crystal	system	method	remark	log10 of the binding constant at 25 °C
solution-phase equilibrium C2H3O2⁻ + [In(C2H3O2)(H2O)5]²⁺ ⇌ [In(C2H3O2)2(H2O)4]⁺ + H2O (solvent: water)	ligand, in any protonation state: acetate	PBE0-D3(BJ)/SMD//B3LYP-D4 with 12 explicit outer waters	the same calculation in ωB97M-V/SMD missed its lab check; the method's mean absolute error on like measurements is 2.2 log units	4.9